{"formula": "β-Si3N4(0001) (6.0 NH2/nm², 6.0 NH/nm²)", "case": "Cl atom (in BClH3N2; bonded to B; accepting an H bond from N) of the adsorbed product of the step N-BCl2* + N2H4 → N-BCl(NHNH2)* + HCl (earlier: BCl3 binds at N-H and loses Cl as HCl), surface concentration Γ = 0.67 nm⁻²", "xc": "r2SCAN+rVV10", "remark": "the product may have lower forms", "bond length Cl-B [Å]": 1.81, "hydrogen-bond length from H to its acceptor (accepted from N) [Å]": 2.53, "height above the adsorbate-free surface's top heavy atom [Å]": 2.1}